Crystal & Space group & Functional & Remark & Formation energy from the elements [eV atom⁻¹] \\
\hline
Cr$_2$Ni$_3$Pt$_3$ & #69 & GGA-PBEsol & - & -0.14 \\
Y$_2$NiIn & #123 & DFT-LDA & - & -0.49 \\
Mn$_4$Zn$_3$GaGe$_4$ & #38 & r²SCAN & - & -0.08 \\
TaPt$_2$ & #71 & rev-vdW-DF2 & - & -0.78 \\
BaIr$_2$Ni & #166 & GGA-PBEsol & - & -0.06 \\
Sn$_2$S$_3$Te & #31 & r2SCAN+rVV10 & - & -0.44 \\
NbAu$_4$ & #87 & PET-OMat-S (machine-learned potential) & - & -0.05 \\
Ti2O & P42/mnm & OFR2 & doubtful: it includes the strain energy of another functional's geometry & -1.88 \\
SnHfTa$_2$S$_8$ & #10 & HSE06+D3(BJ) & - & -1.18 \\
Ga$_7$NSb$_6$ & #119 & r²SCAN & - & -0.06 \\
Zr$_2$NiAs$_4$ & #115 & PET-OMat-S (machine-learned potential) & - & -0.77 \\
CuGa$_3$P$_2$S$_2$ & #115 & GGA-PBEsol & - & -0.50 \\
BaLa$_2$Pt & #160 & BLYP & doubtful: it includes the strain energy of another functional's geometry & -0.66 \\
Hf2Cr3Mn & R-3m & optPBE-vdW & - & -0.16 \\
K2PbSSe & P21/m & PET-OMAD-S (machine-learned potential) & - & -0.89 \\
Ti$_3$Se$_5$S & #157 & r2SCAN+D3(BJ) & - & -1.35 \\
Ba$_2$NiGe & #160 & r²SCAN & - & -0.40 \\
MgHg$_2$WN$_4$ & #121 & PET-MAD-S 1.6 (machine-learned potential) & - & -0.04 \\
MgZn$_4$S$_3$Te$_2$ & #160 & MACE-MPA-0 (machine-learned potential) & - & -0.67 \\
Cd2SrBr6 & P-62m & PET-MAD-S 1.6 (machine-learned potential) & - & -1.44 \\
TaMo$_3$C$_2$N$_2$ & #156 & HSE & doubtful: it includes the strain energy of another functional's geometry & -0.30 \\
BeCdSSe & #26 & r2SCAN+D3(BJ) & - & -0.91 \\
Heusler LaAg$_2$In & - & r²SCAN & - & -0.40 \\
Ti$_3$SSe$_3$Te$_2$ & #156 & r²SCAN & doubtful: it includes the strain energy of another functional's geometry & -1.17 \\
SrLaNO & #160 & SCAN+rVV10 & - & -2.35 \\
BaPbSe2 & P4/mmm & RPA@r2SCAN & - & -1.47 \\
Ca$_3$FeCu$_2$O$_6$ & #12 & r2SCAN+rVV10 & - & -2.17 \\
AgGa$_4$AlS$_8$ & #111 & r²SCAN & - & -0.85 \\
CaY$_2$Pt$_2$Au & #107 & PET-MAD-S 1.6 (machine-learned potential) & - & -1.10 \\
Ca4Cd2SbAsBi2 & Cm & PET-MAD-S 1.6 (machine-learned potential) & - & -0.92 \\
Rb$_6$Te$_2$SeS & #143 & PET-MAD-S 1.6 (machine-learned potential) & - & -1.19 \\
Ca$_3$ZnAl$_3$Ge$_2$ & #189 & r2SCAN+SOC & - & -0.51 \\